Computed values

compound & method & remark & binding energy of the free neutral atom to the sheet (positive if bound) [eV] \\
\hline
N adatom defect on a suspended 1T-ZrS$_{2}$ monolayer & rev-vdW-DF2 & the same atoms are lower as another defect; not checked against measurements & 2.33 \\
an adatom of I on free-standing monolayer 2H-MoSe2 & r2SCAN+rVV10 & not checked against measurements & 0.68 \\